Computed values

[PBEsol (partly with r2SCAN force constants) + T-matrix and Boltzmann transport] wurtzite GaN (P63mc), Sb on Ga's site, charge +2, no free-carrier scattering, averaged over directions (remark: the same calculation in r2SCAN missed its lab check on dopants that give free carriers; the defect's scattering is probably a little low): phononic thermal conductivity at 300 K with 1 × 10¹⁷ defects per cubic centimeter = 224 W/mK, lattice thermal conductivity κL (300 K, 1e18 defects/cm³) = 223 W/mK, κL at 300 K with 1 × 10¹⁹ defects/cm³ = 208 W/mK, lattice contribution to the thermal conductivity at 300 K with 1 × 10²⁰ defects per cm³ = 142 W/mK, κ_lat(300 K) at a defect concentration of 1×10²¹ cm⁻³ = 59.6 W/mK